DFT results

| compound | space group | case | method | theoretical widest DOS gap near the Fermi level E_F [eV] | theoretical HOMO-LUMO gap [eV] |
|---|---|---|---|---|---|
| AlBNP | R3m | neutral Al-on-P antisite, 28-atom cell | PBE+D3(BJ) | 0.556 | 0.000 |